DFT results

When NaAgYInI6 (space group R3) (+2% biaxial strain in the (0001) plane) is calculated with HSE06 (remark: without LO-TO splitting), the ω_max(Γ) is 153 1/cm. We ran PET-OMAD-S (machine-learned potential) on Mg2Y (space group #139) (remark: doubtful: it relaxed to a cell whose proportions differ from the given one's by over 8%; without LO-TO splitting) and found that its ω_max(Γ) is 215 1/cm. We ran MACE-MPA-0 (machine-learned potential) on BaAsO3 (space group #225) (remark: without LO-TO splitting) and found that its ω_max(Γ) is 517 1/cm. We ran LDA on tetragonal diplatinum silicide (remark: without LO-TO splitting) and found that its ω_max(Γ) is 355 1/cm. We ran rigid-ion Morse (force field) on Sr2Co3O5 (space group #71) (remark: without LO-TO splitting) and found that its ω_max(Γ) is 594 1/cm. We ran r2SCAN on Sc3GaN4 (space group Cmmm) (-1.5% biaxial strain in the (010) plane, other dimensions held) (remark: without LO-TO splitting) and found that its ω_max(Γ) is 708 1/cm. When Sc2In2YN5 (space group #160) is calculated with HSE06 (remark: without LO-TO splitting), the ω_max(Γ) is 638 1/cm. We ran rVV10 on Pb2CdI6 (space group #162) ((0001)-plane biaxial strain: -1.5%) (remark: without LO-TO splitting) and found that its ω_max(Γ) is 118 1/cm. We ran r2SCAN on NaK2OCl (space group #127) (remark: doubtful; without LO-TO splitting) and found that its ω_max(Γ) is 456 1/cm. When spinel MgV2O4 (space group Fd-3m) (+1.6% uniaxial strain along [001], other dimensions held) is calculated with r2SCAN (remark: not the ground state; without LO-TO splitting), the ω_max(Γ) is 670 1/cm. When Y4SbP2Se (space group #10) (cell parameters taken from Y4AsP2Se) is calculated with MACE-MPA-0 (machine-learned potential) (remark: without LO-TO splitting), the ω_max(Γ) is 295 1/cm. We ran r2SCAN on lutetium tantalate (space group #13) (uniaxial strain ∥ [010]: +2.4%) (remark: without LO-TO splitting) and found that its ω_max(Γ) is 821 1/cm. We ran PBEsol on Ga2Al5P4Bi3 (space group R3m) (remark: without LO-TO splitting) and found that its ω_max(Γ) is 419 1/cm. We ran PET-OMat-S (machine-learned potential) on Ta3Tl (space group #123) (pressure: 3 GPa) (remark: without LO-TO splitting) and found that its ω_max(Γ) is 185 1/cm. When K5H4Cl (space group #71) (cell parameters taken from Rb5H4Cl) is calculated with HSE06 (remark: without LO-TO splitting), the ω_max(Γ) is 631 1/cm. We ran MACE-MPA-0 (machine-learned potential) on Hf3WAl2 (space group P-3m1) (remark: without LO-TO splitting) and found that its ω_max(Γ) is 287 1/cm. We ran PBEsol on GaAlNP (space group #156) (remark: without LO-TO splitting) and found that its ω_max(Γ) is 704 1/cm. We ran r2SCAN on AsNO (space group Cc) (remark: without LO-TO splitting) and found that its ω_max(Γ) is 1003 1/cm. When SrOs2O6 (space group #162) ((0001)-plane biaxial strain: +1.5%) is calculated with LDA (remark: without LO-TO splitting), the ω_max(Γ) is 686 1/cm. We ran r²SCAN+D3(BJ) on ZnGa2ZrN4 (space group #82) (remark: without LO-TO splitting) and found that its ω_max(Γ) is 708 1/cm. When Sn3S (space group #167) is calculated with PBEsol (remark: without LO-TO splitting), the ω_max(Γ) is 165 1/cm. We ran LDA on SrPdSb (space group #187) (remark: without LO-TO splitting) and found that its ω_max(Γ) is 204 1/cm. When ScHfSn (space group P4/nmm) is calculated with HSE06 (remark: without LO-TO splitting), the ω_max(Γ) is 201 1/cm. We ran r2SCAN on Ca4SSe3 (space group #65) ((001)-plane biaxial strain: -3.6%) (remark: without LO-TO splitting) and found that its ω_max(Γ) is 283 1/cm. When BaCrNiAs2 (space group I-4m2) (at 12 GPa) is calculated with r2SCAN (remark: without LO-TO splitting), the ω_max(Γ) is 335 1/cm. We ran PET-OMat-S+D3(BJ) (machine-learned potential) on In2Sb2S3Se3 (space group R3m) (+2% biaxial strain in the (0001) plane) (remark: without LO-TO splitting) and found that its ω_max(Γ) is 252 1/cm. When PbCrF6 (space group #166) is calculated with PBEsol (remark: without LO-TO splitting), the ω_max(Γ) is 605 1/cm. When LaC3O6H3 (space group #160) is calculated with r2SCAN (remark: without LO-TO splitting), the ω_max(Γ) is 3023 1/cm. When Cd2MgSTe2 (space group #44) is calculated with r2SCAN (remark: without LO-TO splitting), the ω_max(Γ) is 304 1/cm. When ZrGa2Si (space group P4/mmm) is calculated with HSE06 (remark: without LO-TO splitting), the ω_max(Γ) is 284 1/cm. We ran MACE-MPA-0+D3(BJ) (machine-learned potential) on CaAgAsO4 (space group #63) (remark: without LO-TO splitting) and found that its ω_max(Γ) is 811 1/cm. We ran GFN1-xTB (tight binding) on Ga4N3As (space group #156) (remark: without LO-TO splitting) and found that its ω_max(Γ) is 460 1/cm.